Computed values

When a •Si≡C_3 centre near the polar-face 4H-SiC/SiO2 interface (0.8 Å into the 4H-SiC from interface 1, the Si face, (0001), of 4H-SiC against SiO2, total charge 0, reaction: Si-F → bare Si + F in a nearby bond) is calculated with HISS + transition-state theory with a kT/h prefactor (remark: one path at one site in one model; the bonds that change differ from those named; not checked against measurements), the forward rate per second, log10, at T = 125 °C is -13.7, the forward rate per second, log10, at T = 400 °C is -2.6, the log10 of the reverse rate per second at 125 °C is 8.7 and the log10 of the reverse rate per second at 400 °C is 10.7. We ran HSE06 + transition-state theory with a kT/h prefactor on a near-interface Si dangling bond with two Si and one O back-bonds at SiO2 on Si-strained Si0.75Ge0.25(001) (0.7 Å into the Si0.75Ge0.25 from interface 2, total charge 0, reaction: Si-F → bare Si + F in a nearby bond) (remark: one path at one site in one model; a lower spin state wasn't relaxed; not checked against measurements) and found that its forward rate per second, log10, at T = 125 °C is -24.0, its forward rate per second, log10, at T = 400 °C is -8.7, its log10 of the reverse rate per second at 125 °C is 2.5 and its log10 of the reverse rate per second at 400 °C is 7.0.